DFT results

Q: What does r2SCAN give for the neutral W vacancy (V_{W}) (next to 1 Nb and 7 Ta) in Ta5NbW6 in No. 71 (24 atoms per supercell, pure elements as reference)?
A: The formation enthalpy is 3.4 eV.

Task: estimate the LDA result for a neutral Sc-on-In antisite defect (Sc_{In}) in Sc4In2AlN7 in No. 12 (42 atoms per supercell, pure elements as reference) (remark: doubtful: it includes the strain energy of another functional's geometry).
Answer: formation enthalpy -4.6 eV